| crystal | case | method | remark | standard free energy change ΔG° at 25 °C [kJ mol⁻¹] |
|---|---|---|---|---|
| aqueous conversion of [Ti(NH3)(OH)4] (trigonal bipyramidal, singlet) to [TiO(NH3)(OH)2] (tetrahedral, singlet) | balancing H2O in the liquid state | ωB97M-V/SMD//B3LYP-D4 with no outer waters | not checked against measurements | 14.8 |